ScBa2NbO6 (space group P4/mmm, no. 123), +4.5% equibiaxial strain in (001), other strain components zero / DFT-PBEsol (remark: doubtful) / hole effective mass (harmonic mean over directions) 1.614 m₀
GeSi7 (space group R3m, no. 160), +2% equibiaxial strain in (0001), other strain components zero / DFT (LDA) / hole effective mass (harmonic mean over directions) 0.205 m₀ / strain energy 11.70 meV atom⁻¹ / average in-plane normal stress (+ tensile, − compressive) 4.409 GPa
MgZn3O4 (space group Pmm2), -1.6% uniaxial strain along [100] / DFT-PBE (remark: doubtful) / hole effective mass (harmonic mean over directions) 0.609 m₀
LiAgTaNbO6 (space group R3, no. 146), in the unit cell of NaLiTaNbO6 / DFT-PBEsol (remark: doubtful) / hole effective mass (harmonic mean over directions) 1.970 m₀
Cs2LiBiBr6 (space group Fm-3m) / DFT-PBE / hole effective mass (harmonic mean over directions) 1.729 m₀
HgSO4 (space group F-43m), at 2 GPa / TPSS / hole effective mass (harmonic mean over directions) 5.834 m₀
Ga3AlN4 (space group P3m1, no. 156), uniaxial strain ε = +0.8% along [0001] / DFT-PBEsol / hole effective mass (harmonic mean over directions) 0.515 m₀ / strain energy 0.730 meV atom⁻¹ / uniaxial stress (+ tensile, − compressive) 2.774 GPa
CdAl4As4S (space group R3m) / SCAN / hole effective mass (harmonic mean over directions) 0.315 m₀